DFT results

compound; space group; case; theory; remark; result
reaction SiF2I* → SiFI* + F* on Si-terminated ZrSi2(021) (axes c < a < b); -; -; RPBE//rev-vdW-DF2; -; forward activation barrier from the adsorbed reactant 1.01 eV
amorphous Ta₂O₅ with 4.7×10¹⁴ OH/cm²; -; "tetrakis(dimethylamido)hafnium adsorbed on a full inhibitor layer of aniline (bound by aniline + OH* → C6H6N* + H2O; 3.9 per nm²), 1.27 nm² cell, gas at 10 Pa"; transition-state theory on HSE06-D3(BJ)//r2SCAN+rVV10; "not checked against measurements; one patch of a glass that a learned potential made; the slab has a lower form; with estimated vibrations"; lg θeq for molecular adsorption at 250 °C, with no reactions considered -8.2
gas-phase dissociative electron attachment e⁻ + SnF4(NCMe) → SnF4⁻ + MeCN; -; NCMe: acetonitrile; r2SCAN-D4//ωB97X-D3(BJ); not checked against measurements; thermodynamic threshold energy at 0 K -1.74 eV
c-silicon; -; substitutional Sb neighboring substitutional N (Sb(Si)–N(Si)), charge 0, C3v symmetry, atom: the defect's N, with 3 Si as neighbours; DFT-r2SCAN; -; "highest local vibrational mode (LVM) frequency with only this atom allowed to move 615 cm^-1; middle principal Einstein frequency of the atom with the rest of the lattice held fixed 606 cm^-1; lowest principal Einstein frequency of the atom with the rest of the lattice held fixed 329 cm^-1"
an isolated pair of neutral Sn and W atoms; -; lowest electronic state found, spin-unrestricted; scalar-relativistic r2SCAN; -; "Nα − Nβ at R = 1 Å 0.00; Nα − Nβ at R = 1.1 Å 0.00; Nα − Nβ at R = 1.2 Å 2; Nα − Nβ at R = 1.3 Å 2; Nα − Nβ at R = 1.4 Å 2; Nα − Nβ at R = 1.6 Å 4"
CH₂C(ads) → CH₂(ads) + C(ads) on Pt(111); -; -; RPBE//rev-vdW-DF2; -; forward activation barrier from the adsorbed reactant 2.11 eV
SiMe3(NHSiMe3) adsorbed on bare Cu(111); -; coverage 0.67 per nm², intact; vdW-DF2; the same calculation in r2SCAN+rVV10 missed its lab check; adsorption energy, defined as E(adsorbate/surface) − E(surface) − E(free adsorbate) -0.56 eV
PH adsorbed on the Al/Co-terminated CoAl(110) surface; -; -; rev-vdW-DF2; this method missed its lab check; formation energy w.r.t. PH₃(g) + H₂(g) -1.61 eV
As–Pb pair (neutral atoms, isolated); -; lowest electronic state found, spin-unrestricted; scalar-relativistic MP2; unlike r2SCAN's; Nα − Nβ at R = 0.6 Å 1
wurtzite Al0.83Sc0.17N with La on 16.7% of the cation sites; -; stress-free, one quasi-random Al32Sc8La8N48 cell; DFT (LDA); -; "static relative permittivity εr normal to c at constant strain 13.02; ε∥(0) for E ∥ c at fixed strain 16.37"
Si₀.₅Ge₀.₅(100)-2×1 with one Cl saturating the dangling bond of each dimer atom; -; "etch step (*Ge)SiCl3 → *GeCl + SiCl2(g) (SiCl2 leaving; once the site has reacted with 2 Cl2), at the Si that starts bonded to Cl at 2.07, Cl at 2.07, Cl at 2.08, Cl at 2.69 and Ge at 2.55 Å, whose 2.07 Å bond breaks, whose 2.55 Å bond breaks, 1.22 nm² cell"; r2SCAN+rVV10; "includes the strain of a crowded layer; its k-points omit Γ, so the gap may be too wide; may include the relief of strain in an etched pit; one random arrangement of the alloy; other bonds change too"; "highest occupied orbital energy ε_HOMO of the slab relative to E_vac (post-step, any volatile product removed) -6.45 eV; vacuum-aligned lowest unoccupied level of the product slab, free of gaseous products -4.91 eV"
β-Si₃N₄(0001) surface with OH and NH densities of 6.0 and 6.0 nm⁻², respectively; -; reaction O-H* + HfCpCl3 → O-HfCl3* + CpH (HfCpCl3 = trichloro(cyclopentadienyl)hafnium), 1.50 nm² cell; HSE06-D3(BJ)//r2SCAN+rVV10; "r2SCAN+rVV10 missed its lab check on barriers; the slab has a lower form"; apparent barrier (transition state vs. separated reactants) 0.51 eV
bare (110) face of tungsten; -; "MoCl5 adsorbed on a full inhibitor layer of (dimethylamino)dimethyl(octyl)silane (bound by SiMe2(nOct)(NMe2) → SiC11H26N* + CH3*; 1.3 per nm²), 1.48 nm² cell, gas at 10 Pa"; transition-state theory on r2SCAN+rVV10; "not checked against measurements; the inhibitors move aside, over an unknown barrier; with estimated vibrations"; lg θeq for molecular adsorption at 400 °C, with no reactions considered 0.0
dried amorphous SiO2, with strained, exposed Si and 1.4 free OH per nm²; -; reaction MoCl5 → MoCl4* + Cl* (opening one of the surface's Si-O bonds), 1.45 nm² cell; optB88-vdW//r2SCAN+rVV10; "not checked against measurements; one patch of a glass that a learned potential made; the slab has a lower form"; reaction energy to the adsorbed products, relative to the separated reactants -3.00 eV
CH₂CHCH₂O on the (0001) surface of ruthenium; -; -; rev-vdW-DF2; -; "d_min(C–Ru), adsorbate C to surface Ru 2.13 Å; d_min(O–Ru), adsorbate O to surface Ru 2.10 Å; maximum C–H bond distance in the adsorbate 1.14 Å; max. C-C bond length (adsorbate) 1.52 Å; C–O bond length in the adsorbate 1.44 Å"
vitreous Al₂O₃; -; reaction Al-O + H2S → Al-SH + H-O of one molecule with one Al-O bond, at one 1.75 Å bond picked as typical, with the attacked Al bonded to 4 O, and the leaving O to 3 Al at angles of 123° and 132° to the bond, in the product; r2SCAN+rVV10; "a learned potential made the glass; other bonds change too; the attacked bond doesn't fully break"; "Al–O distance (attacked atom to leaving atom) 1.86 Å; distance between the attacked Al and the S of the molecule 2.66 Å; distance between the S of the molecule and the transferred H 4.05 Å; distance between the leaving O and the transferred H 0.97 Å"
L12 Ag₃In; -; r2SCAN structure; PBEsol + Boltzmann transport with a constant mean free path; not checked against measurements; "transverse orbital magnetoresistance Δρ/ρ at Bλ = 100 T nm (averaged over three axes) 1.5 %; transverse orbital magnetoresistance Δρ/ρ at Bλ = 1000 T nm (averaged over three axes) 38 %; orbital LMR at B × MFP = 100 T nm (mean of three axes) 1.1 %; orbital LMR at B × MFP = 1000 T nm (mean of three axes) 26 %"
the reaction CH2CH(O)CHCH* + O* → CH2CH(O)CHC* + OH* on Ir(111); -; -; harmonic transition-state theory on r2SCAN+rVV10//rev-vdW-DF2; the same calculation in rev-vdW-DF2 missed its lab check on barriers; "log10 of the forward reaction rate per site in s⁻¹ at unit coverages and 200 °C 0.7; log10 of the forward reaction rate per site in s⁻¹ at unit coverages and 300 °C 2.9; log10 of the forward reaction rate per site in s⁻¹ at unit coverages and 400 °C 4.4; log10(k_rev/s⁻¹) at 300 °C, per site at unit coverages 1.6"
Si-doped t-HfO₂ (P42/nmc, 18.8% Si on cation sites); -; stress-free, one quasi-random Hf26Si6O64 cell; DFT (LDA); "the same calculation in r2SCAN+rVV10 missed its lab check; the monoclinic phase is strongly distorted; the tetragonal cell is distorted, and is tetragonal only on average"; relative energy with respect to the monoclinic phase -18.8 meV per formula unit
monoclinic zirconium dioxide; -; Hg-on-Zr substitution (Hg(Zr)), net spin 1 μB at charge +1 and 0 μB at charge 0, in a metastable form at charge +1; HISS; such values missed their lab check; "reorganization energy in charge state +1, from the optimized geometry of charge state 0 1.00 eV; electron–phonon coupling strength (Huang–Rhys factor) in charge state +1, from the geometry of charge state 0 25; 1D effective phonon energy ħΩ, charge +1, +1/0 CCD 33 meV; reorganization energy in charge state 0, from the optimized geometry of charge state +1 1.12 eV; electron–phonon coupling strength (Huang–Rhys factor) in charge state 0, from the geometry of charge state +1 30; 1D effective phonon energy ħΩ, charge 0, +1/0 CCD 32 meV"
diamond-cubic germanium; Fd3̄m; substitutional Sn neighboring substitutional N (Sn(Ge)–N(Ge)), at the measured lattice, charge -1, atom: Ge with 1 N at 1.91 Å and 3 Ge at 2.44 to 2.55 Å, 1.9 Å from the defect; DFT-r2SCAN; -; "ground-state q_Bader(Ge) 0.52 e; Ge Bader charge variation ΔQ with respect to the perfect lattice 0.52 e"
amorphous mixed oxide of indium, gallium and zinc in the atomic proportions 10:1:1; -; "O atom (bonded to 4 In; to 3 In without the defect; 2.99 Å from the defect) at interstitial H (charge -1; as a hydroxyl; nearest metals In at 2.6 Å, In at 2.6 Å, In at 2.6 Å, In at 2.7 Å and In at 3.4 Å)"; LAK on r2SCAN geometries; "such values missed their lab check; a learned potential made the glass; it may ionize in a larger cell; metals trap two of the electrons, and in HSE06 such forms are almost never as stable as charge +1"; NQCC C_Q for ¹⁷O -2.88 MHz
C in-diffusion at Si-terminated IrSi(011); -; axes b < a < c, 1.3 C atoms/nm², from its most stable site on the surface to that up to 2.15 Å deep; rev-vdW-DF2 + harmonic transition-state theory; not checked against measurements; "log₁₀(k/s⁻¹) at 200 °C -1.8; log₁₀(k/s⁻¹) at 300 °C 0.8; log₁₀(k/s⁻¹) at 400 °C 2.6"
wurtzite aluminum nitride; P6₃mc; Ru-on-Al substitution (Ru(Al)); DFT-r2SCAN; the spin is unsure; "unpaired electron count at charge +3 2; unpaired electron count at charge +2 1; unpaired electron count at charge +1 0.0; unpaired electron count at charge 0 1; unpaired electron count at charge -2 3; unpaired electron count at charge -3 2"